DFT results

Si(110) slab with H atoms on the remaining surface sites, band of the bend of SiH bonded to three Si (4 modes per cell) at the reacting site after the step SiH2Cl2(g) → SiH2Cl* + Cl* (at two bonded surface atoms (bare Si and bare Si)), lateral cell size 1.3 nm² / rev-vdW-DF2 (remark: the product may have lower forms) / intensity-weighted average harmonic wavenumber 613 cm-1
α-cristobalite SiO2(101) with 4.9 NH2 per nm², band of the umbrella of CH3 bonded to Si (3 modes per cell) at the reacting site after the step N-H* + SiMe3(NMe2) → N-SiMe3* + HNMe2, 1.6 nm² cell / r²SCAN+rVV10 (remark: such values missed their lab check in r2SCAN+rVV10; one of several forms of this termination; the product may have lower forms) / intensity-weighted average harmonic wavenumber 1256 cm-1 / ν̃_harm with H replaced by ²H 1000 cm-1